DFT results

With r2SCAN-L, we obtain for ordered Cd2Se0.5S0.5Po (I-4) an energy of mixing ΔE_mix (reference states: Cd2SPo and Cd2SePo, both in space group I-42d) of 0.489 meV atom⁻¹.